First-principles data

GaCo12Nb8SiGe2 (P3m1); r2SCAN; density of states N(E) averaged over approximately EF ± 0.4 eV: 1.098 states/eV per atom; formation energy referenced to the P-6m2 phases of Nb4Co6SiGe and Nb4Co6GaGe: -0.238 meV atom⁻¹
LaPSe (Pnma), neutral Se vacancy, 24-atom cell, from the pure elements; LDA (remark: doubtful: it includes the strain energy of another functional's geometry); formation enthalpy: 2.98 eV
Ti2PS2 (R-3m), isolated sheet, 1-layer; rVV10; density of states N(E) averaged over approximately EF ± 0.2 eV: 0.507 states/eV per atom
AlCuCa (P31m), gallium at the aluminum position, site fraction 1/9; PBEsol; density of states N(E) averaged over approximately EF ± 0.4 eV: 0.539 states/eV per atom
NbYN2 (P63/mmc), tantalum at the niobium position, site fraction 1/8; PBEsol; energy of substitution: -0.01 eV
Nb3WMo6 (P21/m), (010) surface, 9.0 Å film; r2SCAN; surface energy per unit area: 2.90 J/m^2
GaLaSe2 (Cmcm), (001) surface plane, 8.4 Å slab; r2SCAN; surface energy per unit area: 1.00 J/m^2
AgSbSe3 (C2/m); PBEsol (remark: without LO-TO splitting); top zone-centre optical mode: 268 cm⁻¹
TaSSe (R3m), isolated sheet, 1-layer; LDA (remark: doubtful); electron work function: 6.01 eV
Sn2AgAu (P21/m), (001) surface plane, 21.1 Å slab; vdW-DF3-opt2 (remark: doubtful: it includes the strain energy of another functional's geometry); surface energy per unit area: 0.64 J/m^2
GaBAl3N5 (Cm); WC; electron effective mass: 0.38 m_0
Ga7Ag2Sr3 (C2/m), neutral strontium vacancy (20-fold site), 36-site supercell; PBEsol; density of states N(E) averaged over approximately EF ± 0.4 eV: 0.388 states/eV per atom
CuGd2O4 (Cmce), neutral gadolinium-on-copper antisite defect, pure-element reservoirs, 28-atom supercell; PBEsol; formation enthalpy: -4.54 eV
Y8Ge5S (I-4), antimony at the germanium position (site 2 of 2), site fraction 1/10; r2SCAN; energy of substitution: -0.25 eV
ScHOSe (P21/m); r2SCAN; mean atomic volume: 14.4 Å³ per atom
AuPb3 (I-42m), Si substituting for Pb (2-fold site), 8.33% Si; HSE06; density of states N(E) averaged over approximately EF ± 0.4 eV: 0.408 states/eV per atom
La3ZnN, (11-20) film, about 11 Å thick (on the ordered crystal's own axes); PBEsol; cell parameter a: 7.051 Å; lattice constant b: 9.962 Å; average nearest-neighbour interatomic distance: 2.563 Å; out-of-plane distance between the outermost atoms: 9.444 Å
BiSn4Au3Ba2 (P-4m2), neutral barium vacancy, pure-element reservoirs, 30-atom supercell; optB88-vdW (remark: doubtful: it includes the strain energy of another functional's geometry); formation enthalpy: 1.83 eV
zinc-blende AlAs (F-43m); PBEsol; theoretical largest energy gap near the Fermi level: 1.340 eV; theoretical gap between the highest occupied and lowest unoccupied levels: 1.340 eV [measured: band gap = 2.2 eV (298 K)]
Ga6Ni2RuCo3 (I4mm); PBEsol; mean atomic volume: 12.0 Å³ per atom
In4GaP4As (I-4m2); HSE06; electron effective mass: 0.08 m_0
In4AgY5 (P4/mmm); PBEsol; mean atomic volume: 25.0 Å³ per atom
SnWS4 (Cm), isolated sheet, N = 3 layers; LDA (remark: doubtful); electron work function: 6.10 eV
wurtzite-stannite Cu2MgSiSe4, tungsten at the silicon position, dopant: W, 25%; mBEEF; total spin moment per cell: 2 μB; largest on-site spin moment: 1.413 μB